Simulation summary

r²SCAN predicts that Sc2Pd3Ag4 (C2/m) has a bare intraband plasma frequency ħω_p of 4.36 eV, a minimum unscreened ħω_p over polarizations of 4.18 eV, a lowest bulk plasmon energy of 9.16 eV, an opaque-surface solar absorptance α_sol of 45 %, a luminous transmittance of a 10 nm thick film of 29 % and a spectral width of the hyperbolic regime of 0.00 eV.
r2SCAN+U predicts that monoclinic Na3UI2Cl6 (#12) has a modulus of the U atomic spin moment with SO coupling of 1.07 μB and a net spin moment with SOC of 0.93 μB per formula unit.
r²SCAN predicts that trigonal ZrNiPdAl (#164) has a ⟨q_Bader⟩(Zr) of 1.69 e, a ⟨q_Bader⟩(Ni) of -1.55 e, a ⟨q_Bader⟩(Pd) of -1.72 e and a ⟨q_Bader⟩(Al) of 1.58 e.
r2SCAN+rVV10 gives monoclinic NaPb2BiCl8 (#10) an electron effective mass for density of states calculations of 2.1 m0, a conduction band effective density of states N_c at room temperature of 7.9e+19 cm⁻³, a CB1–CB2 separation of 0.01 eV, a hole eff. mass of 1.1 m0, a DOS effective mass m*_DOS (holes) of 1.1 m0 and an effective valence band density of states (300 K) of 3.1e+19 cm⁻³.